Calculated properties

formula, method, remark, hopping barrier on the upper terrace [eV], hopping barrier along the step's foot [eV], "barrier for descending the step by a hop, from its upper edge [eV]", Ehrlich-Schwoebel barrier by a hop (descent saddle less terrace saddle) [eV], "barrier for descending the step by exchange, from its upper edge [eV]", Ehrlich-Schwoebel barrier by exchange (descent saddle less terrace saddle) [eV]
"a single Mo adatom at a close-packed step, with Sn in every second site of its edge, of Mo(110)", RPBE, "the same calculation in r2SCAN+rVV10 missed its lab check on barriers; the adatom is metastable, as it's lower once it enters or rearranges the surface; the added element's arrangement is assumed", 0.557, 0.762, 1.937, 2.024, 0.643, 0.731
"single Cu adatom at a close-packed step on Cu(100) with 50% Ni in the edge row, at every other site", r²SCAN+rVV10, this method missed its lab check on barriers; the added element's arrangement is assumed, 0.628, 0.397, 0.806, 0.094, 0.650, -0.062
homoepitaxial Ir adatom at a close-packed step on Ir(100), PBEsol, the same calculation in r2SCAN+rVV10 missed its lab check on barriers, 1.163, 1.114, 1.536, 0.328, 1.287, 0.079
single Rh adatom at an A-type step on Rh(111) with Zn in every other edge site, r²SCAN+rVV10, this method missed its lab check on barriers; the slab's magnetism may be an artefact; the added element's arrangement is assumed, 0.147, 0.805, 0.899, 0.766, 0.180, 0.047
adsorbed Cu monomer at a type-B step (triangular microfacet) on Co(0001), r²SCAN+rVV10, this method missed its lab check on barriers, 0.053, 0.247, 0.514, 0.483, 0.131, 0.101
"single Al atom adsorbed at an A-type, square-microfaceted step of Pt(111)", PBEsol, the same calculation in r2SCAN+rVV10 missed its lab check on barriers, 0.238, 0.803, 0.495, 0.169, 0.294, -0.033
a single Ru adatom at a close-packed step of W(110), r²SCAN+rVV10, this method missed its lab check on barriers; the slab's magnetism may be an artefact, 0.954, 0.693, 1.527, 0.928, 1.618, 1.018